Formula & Symmetry & System & Functional & Remark & Result \\
\hline
bare Mo(110) & - & methanethiol adsorbed, 1.12 nm² cell & r²SCAN+rVV10 & - & shortest distance from the molecule's S to the surface's Mo 2.43 Å; net Bader charge of the adsorbed molecule -0.20 e \\
(101) face of alpha-cristobalite SiO2 carrying 4.9 hydroxyls per square nanometre as single silanols & - & C atom (in a molecule with no bond to the surface; bonded to 3 H and N; one of 6 alike) of intact adsorbed SiH(NMe2)3, coverage 0.61 per nm² & HSE06 ΔSCF on r²SCAN+rVV10 geometries & its lab check passed, but had no case like this & core-level C 1s binding energy (from the vacuum level of the adsorbate-free surface, calibrated to one measured line) 290.85 eV \\
underdense amorphous InGaZnO4 of density 4.75 g/cm³ & - & Ga atom (bonded to 4 O; 2.46 Å from the defect) at interstitial H (charge -1; as a hydroxyl; nearest metals Ga at 2.5 Å, Zn at 2.7 Å, In at 2.8 Å, In at 3.1 Å and In at 3.1 Å) & r²SCAN & not checked against measurements; a learned potential made the glass; metals trap two of the electrons, and in HSE06 such forms are almost never as stable as charge +1; includes a lasting rearrangement of the glass; without the cell's charged background, about 0.2 eV higher per unit of positive charge; with the core hole its sign may differ & initial-state Ga 1s binding-energy shift (relative to its element's mean in the defect-free film) 0.35 eV; initial-state Ga 1s binding-energy shift (relative to the same atom without the defect) 0.32 eV \\
fcc Rh & - & germanium–vacancy pair moving on the rhodium sublattice, path: the lowest for long-range travel & RPBE & - & migration barrier 1.38 eV \\
one indium atom on a suspended hexagonal BN single layer containing a double vacancy & - & - & r²SCAN+rVV10 & not checked against measurements; leaving the opening costs more & barrier to pass through the sheet from where it lands 0.43 eV \\
Al-doped polar orthorhombic Hf0.5Zr0.5O2 (Pca2₁) with Al on 6.25% of cation sites and charge-compensating vacancies on 1.56% of O sites & - & stress-free, one quasi-random Hf15Zr15Al2O63 cell & HSE06 & not checked against measurements & lattice constant a 5.252 Å; lattice constant b 5.024 Å; lattice constant c 5.059 Å \\
SiF3CH3 on Si-terminated MnP-type RhSi(011), axes b < a < c & - & - & rev-vdW-DF2 & this method missed its lab check on binding energies & harmonic free energy of adsorption at 10 Pa (200 °C) 0.81 eV; harmonic free energy of adsorption at 10 Pa (300 °C) 1.03 eV; harmonic free energy of adsorption at 10 Pa (400 °C) 1.25 eV \\
3R-MoS2 & R3m & boron at an interstitial site, with the pure elements as reservoirs & r²SCAN+rVV10 with HSE06 band edges & a lower state may be missing; not checked against measurements & formation energy with Fermi level in mid gap 3.44 eV; most stable charge with Fermi level in mid gap -1 e \\
polar orthorhombic (Pca21) ZrO2 with Ba on 6.25% of the cation sites and compensating vacancies on 3.12% of the O sites & - & stress-free, one quasi-random Zr30Ba2O62 cell & HSE06 on r²SCAN+rVV10 geometries & not checked against measurements & calculated band gap (counting any defect levels) 5.2 eV \\
c-BN & - & nitrogen–boron divacancy (V_N–V_B), in its lowest form at each charge & DD-r²SCAN & not checked against measurements & lowest principal value of the elastic dipole (positive if it expands the crystal) (charge -2, Fermi level at the valence band top) -0.8 eV; middle principal value of the elastic dipole (positive if it expands the crystal) (charge -2, Fermi level at the valence band top) -0.8 eV; highest principal value of the elastic dipole (positive if it expands the crystal) (charge -2, Fermi level at the valence band top) 0.4 eV \\
rutile-phase TiO2 containing 2 Al in place of Ti and 1 vacant O site per 16 formula units & - & lowest arrangement found, (101) film clamped to the lattice of MoO2, space group P1 & r²SCAN+rVV10 & not checked against measurements; the rutile cell can't hold a distortion that may lower it; for one orientation of the dopants & share of O in the valence band edge 0.96; share of Ti in the conduction band edge 0.94; share of O in the conduction band edge 0.06 \\
the gas-phase dissociative ionization e⁻ + SnMeF2 → SnF2⁺ + CH3 + 2 e⁻ & - & - & ωB97M-V//ωB97X-D3(BJ) & not checked against measurements & thermochemical threshold energy at 0 K 11.81 eV \\
hydroxylated monoclinic HfO2(-111) with terminal and bridging OH densities of 2.3 and 2.3 nm⁻² respectively & - & band of the bend of OH bonded to two Hf (the lower in wavenumber of 2 such; one mode per cell) at the reacting site before the step O-H* + SiMe3Cl → O-SiMe3* + HCl, 1.3 nm² cell & PBEsol & not checked against measurements & infrared intensity (per cell, field normal to the surface) 25 km/mol \\
HCOOH adsorbed on bare TiN(100) & - & coverage 0.86 per nm², intact & vdW-DF2 & the program warned about an electronic state; at best metastable, as a reacted form is lower in r2SCAN+rVV10 & shortest bond from adsorbate O to surface Ti 2.26 Å \\
gas-phase oxidative addition Ru(chd)(CO)2 + CH4 → RuH(CH3)(chd)(CO)2 & - & chd: 1,3-cyclohexadiene & ωB97M-V//ωB97X-D3(BJ) & - & Eckart tunneling factor at the highest transition state (100 °C) 1.4; Eckart tunneling factor at the highest transition state (200 °C) 1.3; Eckart tunneling factor at the highest transition state (300 °C) 1.2; Eckart tunneling factor at the highest transition state (400 °C) 1.1 \\
wurtzite AlN & P63mc & Ge on Al's site, charge 0, spin 1/2, about Cs symmetry, nucleus: Al with 4 N at 1.89 to 1.90 Å, 5.2 Å from the atom with the most spin & r²SCAN on HSE06 geometries & this charge is never the stable one; rough, as it's sensitive to the k-mesh; the isotropic part lacks core polarization & isotropic ²⁷Al hyperfine coupling a 9.03 MHz; axial ²⁷Al hyperfine coupling b (A∥ = a + 2b) 0.25 MHz \\
CH3N(C)CH3* + O* -> CH3N(C)CH2* + OH* on W (110) & - & - & r²SCAN+rVV10//rev-vdW-DF2 & the same calculation in rev-vdW-DF2 missed its lab check & activation barrier from the separately adsorbed reactants 1.46 eV \\
gas-phase dissociative electron attachment e⁻ + HfH(NMe2)3 → Hf(NMe2)3⁻ + H & - & - & PBE0-D3(BJ)//ωB97X-D3(BJ) & not checked against measurements & thermochemical threshold energy at 0 K 3.31 eV \\
HfO2 with the monoclinic P21/c structure, Mn acceptors on 3.12% of the cation sublattice, O-site vacancies (1.56%) providing charge compensation & - & stress-free, one quasi-random Hf31MnO63 cell & PBEsol & - & mean static permittivity (at fixed strain) 18.1; lowest principal static permittivity (at fixed strain) 15.2; middle principal static permittivity (at fixed strain) 18.8; highest principal static permittivity (at fixed strain) 20.3 \\
N-for-O substitution in amorphous Ga-Zn oxide with 5 Ga to every 1 Zn & - & at an O site originally bonded to Ga at 1.79 Å, Ga at 1.88 Å, Ga at 1.91 Å & HSE06 (relaxed in HSE06) & a learned potential made the glass; not checked against measurements, and a related check on crystals missed; one site in one model & effective correlation energy U 0.06 eV \\
free pair of neutral lutetium and osmium atoms & - & lowest electronic state found, classical scattering by the repulsive part of the potential, by centre-of-mass energy & scalar-relativistic CCSD(T) & not checked against measurements; less sure, as one determinant describes the pair poorly & momentum-transfer cross section (at 100 eV) 4.95 Å²; momentum-transfer cross section (at 300 eV) 3.41 Å² \\
fourth intermediate in the aqueous cleavage of the Si-N bond of SiF3-N(SiH3)2 (a cluster model of silicon nitride) by F⁻ with NH4⁺ & - & 3 further explicit waters, etchant at 1 mol/L, its parts already together, associative path; at this point: adduct & B3LYP-D4/C-PCM & - & Si-N distance (bond to the leaving group) 2.051 Å; Si-O distance (new bond) 1.736 Å; angle between the new bond and the bond to the leaving group 90 degrees \\
an isolated pair of neutral Co and La atoms & - & lowest electronic state found & scalar-relativistic r²SCAN & - & energy of the next electron configuration found above the lowest (1.8 Å apart) 0.74 eV; energy of the next electron configuration found above the lowest (2 Å apart) 0.92 eV \\
HfF4(100) with one added HfF4 unit & - & reaction Hf(acac)3* + F* + Sn(acac)2(g) → Hf(acac)4* + SnF(acac)(g) at the added Hf atom (originally bonded to 6 F), 1.52 nm² cell & RPBE//r²SCAN+rVV10 & not checked against measurements; a state may be metastable; crowded by its periodic images & reaction energy of the ligand's uptake 0.73 eV \\